1. monoclinic HfO2 with a fluorinated (001) face carrying bridging fluorine at an areal density of 7.6 nm⁻², surface Hf atom (bonded to 4 O, 2 F and H; 1.1 Å below the adsorbate-free surface's top heavy atom) beside intact adsorbed GeH4, coverage 0.95 per nm²: r2SCAN+rVV10 (remark: one of several forms of this termination; the surface is metastable, as it has a lower form) shortest Hf–O bond 1.93 Å, max. Hf-O bond distance 2.19 Å, shortest Hf–F bond 2.09 Å, max. Hf-F bond distance 2.14 Å, d(Hf–H) 2.29 Å
2. α-quartz SiO2(0001) with 9.7 F per nm², etch step (*O)2SiF2 + F(g) → (*O)SiF3 + *O• (F• breaking the Si-O back bond, from the Si side), 1.44 nm² cell: HSE06-D3(BJ)//r2SCAN+rVV10 (remark: not checked against measurements) E_ads before reaction (negative = bound) -0.05 eV, ΔE_rxn (separated reactants → product) -0.45 eV, minimum ΔE_rxn over the sites sampled (separated reactants → product) -0.68 eV